Formula; Symmetry; System; Theory; Remark; Result
Os; P63/mmc; Pt migration by the vacancy mechanism, on Os's site, paired with a vacancy of Os; r²SCAN; -; "Bader charge of Pt (in the lowest state) -0.47 e; magnetic moment of Pt (in the lowest state) 0 μB; relaxation volume (in the lowest state) -3.1 Å³; shortest Pt-Os distance (in the lowest state) 2.69 Å"
uncovered (111) face of platinum; -; "surface Pt atom (bonded to 9 Pt, and to O of the adsorbate; 0.1 Å above the adsorbate-free surface's top heavy atom; one of 3 alike) beside reacted H2O2 (split into 2 × OH (on Pt)), at a coverage of 0.94/nm²"; r2SCAN on r2SCAN+rVV10 geometries; other products may be lower; "Bader charge of Pt (ground state) 0.18 e; Bader charge of Pt (with the core hole, counting its charge) 0.20 e; range of the initial-state Pt 4f7/2 shifts over the like atoms (highest less lowest) 0.17 eV"
hexagonal hafnium diboride; P6/mmm, hexagonal; B-site Pt (Pt_B); r²SCAN; -; "Bader charge of Pt -1.86 e; magnetic moment of Pt 0 μB; relaxation volume 18.4 Å³; shortest Pt-B distance 2.03 Å; shortest Pt-Hf distance 2.62 Å"
orthorhombic zirconium disilicide; Cmcm, orthorhombic; Si-site Pt (Pt_Si), energetically preferred site among the inequivalent ones; r²SCAN; -; "Bader charge of Pt -1.35 e; magnetic moment of Pt 0 μB; relaxation volume 1.7 Å³; shortest Pt-Si distance 2.52 Å; shortest Pt-Zr distance 2.89 Å"
Pt atom dissolved interstitially in amorphous HfO2; -; q = 0, ensemble mean over amorphous models, lowest-energy site in each; r²SCAN; a learned potential made the glass; "Bader charge of Pt -0.07 e; net spin moment 0.0 μB"
orthorhombic dimolybdenum carbide; Pbcn, orthorhombic; interstitial Pt atom (Pt_i); r²SCAN; -; "Bader charge of Pt -0.86 e; magnetic moment of Pt 0 μB; relaxation volume 18.9 Å³; shortest Pt-C distance 2.30 Å; shortest Pt-Mo distance 2.35 Å"